Simulation summary

[r2SCAN meta-GGA] ZnRh₂Ge (P4/mmm, No. 123): volume per atom = 13.6 Å³ per atom
[DFT (PBEsol)] HgCoZr (P6̄2m, No. 189): volume per atom = 16.8 Å³ per atom